An ordered monolayer of the thiol C18H38S (R-SH → RS* + ½ H2, R = octadecyl) on pristine Rh(111) (4.02 molecules per square nanometre, with 1 in the computational cell) was studied in rev-vdW-DF2 (remark: this kind of calculation missed its lab check; such tilts were far too large), where its chain tilt angle from the surface normal equals 46 deg. Within r²SCAN on r²SCAN+rVV10 geometries, a Si atom (in C3H9Si; bonded to 3 C, and to O of the surface) of the adsorbed product of the step SiMe3(NMe2) → SiMe3* + NMe2* on Ru(0001), with a quarter layer of O in hcp hollows (2×2) (coverage 0.99 per nm²) (remark: the product may have lower forms) is found to have a Q_Bader of Si (ground state) of 2.89 e, a net Bader charge of the core-ionized silicon atom, core-hole charge included of 2.24 e and an adsorbate Bader electron gain in the core-hole state (overstates charge transfer) of 0.49. An Al atom (bonded to 4 O at 1.75 to 1.85 Å; 3.6 Å from the defect's centre; 1.5 Å into the amorphous Al2O3 from the interface) at interstitial H (charge +1; 4.0 Å into the amorphous Al2O3 from the interface) in a stack of amorphous Al2O3/amorphous SiO2 heterostructure was studied in r²SCAN ΔSCF on HSE06 geometries (remark: atoms' shifts narrowly missed their lab check; one small model of the interface; the frozen core made Al's shifts 12% off in test molecules), where its EB − ⟨EB⟩ for Al 2p (average taken inside the amorphous Al2O3 without the defect) equals 1.14 eV. a free-standing (110) film of 6 cation layers cut from tetragonal (P42/nmc) HfO2 (indexed on a 3.6 × 3.6 × 5.2 Å cell, at -1.5% biaxial strain, bare) was studied in r²SCAN+rVV10 (remark: not checked against measurements; it may have no barrier to the lower form; only metastable), where its surface formation energy (mean of both faces, relative to the equally strained crystal) equals 2.18 J/m^2, its formation energy from unstrained monoclinic (P21/c) bulk equals 723.2 meV per cation, its relative energy (vs. this slab's lowest-energy structure found) equals 121 meV per cation and its magnitude of the vacuum-level step across the film equals 0.01 eV. Within DD-PBE0 on HSE06 geometries, the B(Si)-Al(Si) complex in diamond cubic elemental silicon (space group Fd-3m, cubic) (charge -1, spin 1/2, about C3v symmetry, nucleus: Si with 4 Si at 2.36 to 2.37 Å, 6.44 Å from the atom with the most spin, mean of 3 alike) (remark: probably depends on the cell's size; the isotropic part lacks core polarization) is found to have a ²⁹Si isotropic hyperfine coupling constant of -1.88 MHz and an anisotropic part b of the silicon-29 hyperfine interaction (where A∥ = a + 2b) of -1.85 MHz. Within optB88-vdW//rev-vdW-DF2, CNH2(ads) on Mo(321) (remark: the same calculation in rev-vdW-DF2 missed its lab check) is found to have a formation energy relative to CH4(g), NH3(g) and H2(g) of 0.42 eV. An O atom (bonded to 1 In, 1 Ga and 1 Zn at 1.83 to 2.09 Å) in a-InGaZnO4 (cooling rate 270 K/ps) (defect-free quenched configuration #8) was studied in HSE06 on r²SCAN geometries (remark: such values missed their lab check; a learned potential made the glass), where its nuclear quadrupole coupling constant C_Q of ¹⁷O equals 5.46 MHz. Within r²SCAN+rVV10, GaN (wurtzite), Ca content 8.33% and Ge content 8.33% of cation sites (unstressed, disorder represented by a single Ga40Ca4Ge4N48 quasirandom cell) (remark: not checked against measurements) is found to have an open-circuit longitudinal sound velocity along the c axis of 7.71 km s⁻¹. an isolated pair of neutral Ne and Sb atoms (lowest electronic state found, relative to the separate atoms) was studied in scalar-relativistic PBE0 (remark: not checked against measurements), where its pair interaction energy at an interatomic distance of 0.2 Å equals 9258.1 eV, its pair interaction energy at an interatomic distance of 0.25 Å equals 5698.5 eV, its pair interaction energy at an interatomic distance of 0.3 Å equals 3761.0 eV, its pair interaction energy at an interatomic distance of 0.35 Å equals 2623.9 eV, its pair interaction energy at an interatomic distance of 0.4 Å equals 1881.5 eV and its pair interaction energy at an interatomic distance of 0.45 Å equals 1361.8 eV. Within r2SCAN, the Va(O)-N(O) complex in beta-gallium sesquioxide (space group C2/m, monoclinic) (charge +1, on the Ga site with 4 O at 1.84 to 1.87 Å, the O site with 4 Ga at 1.87 to 2.08 Å and the O site with 4 Ga at 1.87 to 2.08 Å) is found to have a Q_O (Bader, single atom at r = 2.7 Å from the defect centre) of -1.29 e, an avg. Bader charge (2 O sites, 2.9 Å from defect center) of -1.29 e, a Q_Ga (Bader, single atom at r = 3.1 Å from the defect centre) of 1.95 e, an avg. Bader charge (2 O sites, 3.3 Å from defect center) of -1.29 e, a Q_Ga (Bader, single atom at r = 3.5 Å from the defect centre) of 1.95 e and a Q_O (Bader, single atom at r = 4.1 Å from the defect centre) of -1.31 e. Within DD-PBE0 on HSE06 geometries, a F(C) center in 4H-carborundum (space group P63mc, hexagonal) (4H polytype, charge 0, spin 1/2, on the quasi-cubic site of C, about Cs symmetry, nucleus: Si with 4 C at 1.89 to 1.90 Å, 2.65 Å from the atom with the most spin, mean of 2 alike) (remark: the isotropic part lacks core polarization) is found to have a ²⁹Si isotropic hyperfine coupling constant of -12.1 MHz and an anisotropic part b of the silicon-29 hyperfine interaction (where A∥ = a + 2b) of -1.73 MHz. Within r²SCAN+rVV10, the etch step (*O)2Si(OH)2 + H2O(g) → (*O)Si(OH)3 + *OH (H2O breaking the Si-O back bond, with a neighbouring group of the surface as the proton's relay; once the site has reacted with 1 H2O) on α-cristobalite SiO2(101) slab terminated by 4.9 single Si–OH groups per nm² of surface (simulation cell of 1.63 nm²) (remark: the product has a lower form; charges from the smooth valence density) is found to have an overall Bader (AIM) charge on the atoms of gas-phase origin with the products adsorbed on the surface of -0.13 e.